{"formula": "Cu2Au7 intermetallic", "sg": "P-31m, no. 162", "xc": "rMS-RPBEl", "average volume per atom [Å3/atom]": 16.0}
{"formula": "Cu4Zn5 intermetallic", "sg": "I4/mmm, no. 139", "case": "(110) surface plane, 11.2 Å thin film", "xc": "DFT-r2SCAN", "surface formation energy [J/m2]": 1.29}
{"formula": "Ta5WRu4 intermetallic", "sg": "P4/mmm, no. 123", "case": "(110) surface plane, 9.0 Å thin film", "xc": "DFT-PBEsol", "work function [eV]": 4.72}
{"formula": "Ta2PtAl3 intermetallic", "sg": "R-3m, no. 166", "case": "neutral platinum antisite on the tantalum site (PtTa), 24-atom cell, chemical potentials of the pure elements", "xc": "DFT-HSE06", "remark": "doubtful: it includes the strain energy of another functional's geometry", "energy of formation [eV]": 0.47}